Simulation summary

CaCuN in P4_2/mmc, antisite calcium on the copper sublattice (Ca_Cu), growth conditions most conducive to defect formation / r2SCAN with HSE06 band edges (remark: further charges may be stable) / formation energy with the Fermi level at midgap: 1.32 eV